DFT results

We ran strained cells' stresses (r²SCAN) on wolframite-type ScTaO4 (space group P2/c) and found that its longitudinal modulus used as AMSET input is 298 GPa.